DFT results

crystal & case & theory & remark & intensity-weighted mean harmonic frequency [cm^-1] & anharmonicity-corrected wavenumber (Morse model) [cm^-1] & harmonic frequency with H replaced by D [cm^-1] \\
\hline
hydroxylated α-cristobalite SiO$_2$(101) (single silanols, 4.9 OH/nm²) & band of the antisymmetric C-H stretch of CH3 bonded to N (the higher in wavenumber of 2 such; 6 modes per cell) at the reacting site after the step Ge-O-H* + Hf(NMe2)4 → Ge-O-Hf(NMe2)3* + HNMe2 (earlier: GeCl4 binds at O-H and loses Cl as HCl, then H2O replaces the grafted group's Cl with OH, releasing HCl (three times)), 1.6 nm² cell & r²SCAN+rVV10 & such values missed their lab check in r2SCAN+rVV10; the product may have lower forms & 3063 & 2932 & 2266 \\